DFT results

Calculations on the initial uptake of WCl5 after the inhibitor acetylacetone (enol) (100 Pa; a layer with a one-molecule gap in each cell wherever it stays) on clean W(110) surface versus an a-SiO2 surface with 4.1 OH groups per nm² (precursor at 10 Pa) with transition-state theory on optB88-vdW//r2SCAN+rVV10 (no better than guessing on published processes) (remark: r2SCAN+rVV10 missed its lab check on sticking probabilities; first steps on ideal surfaces, not a film's selectivity; one patch of a glass that a learned potential made; the slab has a lower form; this approach missed its lab check on selectivity; uptake on W(110) may be too high) yield a log10 of the uptake rate on W(110) over that on SiO2 (250 °C) of 0.1, a log10 of the uptake rate on W(110) over that on SiO2 (400 °C) of 0.7 and a log10 of the uptake rate on W(110) over that on SiO2 (550 °C) of 1.2.